G0W0@r²SCAN (with r²SCAN's spin-orbit coupling added) predicts that K3BiTe3 (space group P213) has a calculated difference between the direct and fundamental band gaps (G0W0+SOC) of 0.08 eV.
G0W0@r²SCAN (with r²SCAN's spin-orbit coupling added) gives HfGeO4 (space group I4_1/a) a calculated difference between the direct and fundamental band gaps (G0W0+SOC) of 0.11 eV.